Calculated properties

Within HSE06, Rb2CaSn2Se4 [#12] is found to have a lattice constant a of 17.84 Å, a lattice constant b of 4.210 Å, a lattice constant c of 8.816 Å, a density of 4.328 g/cm³, a mean distance to the nearest neighbour of 2.857 Å and a β of the conventional cell of 117.7 °. Within HSE06, BaCa2MgSe4 [Cmcm] is found to have a lattice constant a of 4.279 Å, a lattice constant b of 14.43 Å and a lattice constant c of 14.66 Å. Within r²SCAN, a lithium-on-lead substitution (site 2 of 4) in Pb8Se5Te3 [#166] (12.5% Li) is found to have a lattice constant a of 4.384 Å, a mean distance from the doped site to its 6 nearest neighbours of 3.002 Å and a change in volume per atom of -3.989 %. Within r²SCAN, a copper-on-cobalt substitution in CoPt4 [#139] (1 in 5) is found to have a lattice constant a of 2.732 Å, a lattice constant c of 19.50 Å, a mean distance from the doped site to its 12 nearest neighbours of 2.682 Å and a change in volume per atom of 0.129 %. Within HSE06, InAl2Sb3 [#5] is found to have a lattice constant a of 14.05 Å, a lattice constant b of 6.290 Å, a lattice constant c of 8.897 Å, a density of 4.753 g/cm³, a mean distance to the nearest neighbour of 2.695 Å and a β of the conventional cell of 108.4 °. KMnF6 [#166] was studied in r²SCAN, where its lattice constant a equals 7.262 Å, its lattice constant c equals 7.094 Å, its density equals 3.199 g/cm³, its mean distance to the nearest neighbour equals 1.894 Å and its mean distance from Mn to its 6 nearest neighbours equals 1.770 Å. An aluminum-on-silicon substitution (site 5 of 8) in GeSi4C2 [#8] (1 in 24) was studied in r²SCAN, where its lattice constant a equals 5.830 Å, its lattice constant b equals 3.366 Å, its lattice constant c equals 20.62 Å, its mean distance from the doped site to its 4 nearest neighbours equals 2.319 Å and its change in volume per atom equals 0.096 %. Within HSE06, La3BiO6 [#148] is found to have a lattice constant a of 10.22 Å and a lattice constant c of 11.94 Å. Within r²SCAN+D3(BJ), Pt3TeS2Se3 [#8] is found to have a lattice constant a of 12.37 Å, a lattice constant b of 3.720 Å and a lattice constant c of 8.308 Å. Nb substituting for Ti (site 1 of 2) in Ti3GeO8 [P-4m2] (1 in 12) was studied in r²SCAN, where its lattice constant a equals 3.753 Å, its lattice constant c equals 9.646 Å, its mean distance from the doped site to its 6 nearest neighbours equals 1.974 Å and its change in volume per atom equals 0.992 %. Within r²SCAN, a silicon-on-oxygen substitution in pyrite iridium(IV) oxide (1 in 32) is found to have a lattice constant a of 4.919 Å, a mean distance from the doped site to its 3 nearest neighbours of 2.054 Å and a change in volume per atom of 2.307 %. Au2Cu3 [#71] was studied in r²SCAN, where its lattice constant a equals 2.772 Å, its lattice constant b equals 3.431 Å, its lattice constant c equals 14.77 Å, its density equals 13.82 g/cm³, its mean distance to the nearest neighbour equals 2.566 Å and its shortest distance between two atoms equals 2.488 Å. Within r²SCAN, a germanium-on-copper substitution (site 1 of 2) in Cu3Al [#59] (1 in 24) is found to have a lattice constant a of 4.192 Å, a lattice constant b of 5.197 Å, a lattice constant c of 4.478 Å, a mean distance from the doped site to its 12 nearest neighbours of 2.619 Å and a change in volume per atom of 1.207 %. Within PBEsol, B substituting for Ge (site 2 of 3) in Sn2Ge3 [C2/m] (1 in 18) is found to have a lattice constant a of 7.257 Å, a lattice constant b of 4.192 Å, a lattice constant c of 17.64 Å, a mean distance from the doped site to its 4 nearest neighbours of 2.196 Å and a change in volume per atom of -3.393 %. HfSeHBr [R3m] was studied in r²SCAN+D3(BJ), where its lattice constant a equals 3.560 Å, its lattice constant c equals 20.46 Å, its density equals 7.505 g/cm³, its mean distance to the nearest neighbour equals 2.382 Å and its mean spacing of the layers equals 6.820 Å. La3AgO6 [P2/m] was studied in r²SCAN, where its lattice constant a equals 3.979 Å, its lattice constant b equals 5.754 Å, its lattice constant c equals 6.978 Å and its β of the conventional cell equals 104.2 °.